Simulation summary

Q: What does GGA-PBEsol give for InGa2AlO6 (space group R3) (uniaxially strained by +1.5% along [0001]) (remark: doubtful)?
A: The hole conductivity effective mass (directional harmonic mean) is 1.593 m0.